Calculated properties

Q: What does LAK + Landauer transport give for phosphorus at the (110) twist boundary (Σ3) of bcc molybdenum (sitting substitutionally on Mo positions, solute excess counted as 2.37 solute atoms per nm²) (remark: the same calculation in r2SCAN missed its lab check on pure metals' clean boundaries; the solute changed the boundary's structure; may not be converged)?
A: The change in specific resistance relative to the clean grain boundary is 0.196 fΩ m², the area-normalized resistance is 0.988 fΩ m², the ⟨R⟩, average electron reflection probability is 52.3 % and the specific Landauer conductance (per unit area) is 0.5299 ×10¹⁵ S/m².

Q: What does PBEsol + Landauer transport give for Ni at the symmetric Σ9 (221)[11̄0] tilt GB in Cu (fcc) (sitting substitutionally on Cu positions, solute excess counted as 1.3 solute atoms per nm²) (remark: the same calculation in r2SCAN missed its lab check on pure metals' clean boundaries; the solute hardly binds there; the solute's site lies off the boundary plane; may not be converged)?
A: The change in specific resistance relative to the clean grain boundary is 0.017 fΩ m², the area-normalized resistance is 0.264 fΩ m², the ⟨R⟩, average electron reflection probability is 23.1 % and the specific Landauer conductance (per unit area) is 0.8761 ×10¹⁵ S/m².

Q: What does LAK + Landauer transport give for O at the (112̄4)[11̄00] symmetric tilt boundary in hexagonal close-packed Ru (solute in interstitial positions, 1.55 per nm² of boundary area) (remark: the same calculation in r2SCAN missed its lab check on pure metals' clean boundaries; may not be converged)?
A: The change in specific resistance relative to the clean grain boundary is -0.078 fΩ m², the area-normalized resistance is 0.671 fΩ m², the ⟨R⟩, average electron reflection probability is 54.3 % and the specific Landauer conductance (per unit area) is 0.8092 ×10¹⁵ S/m².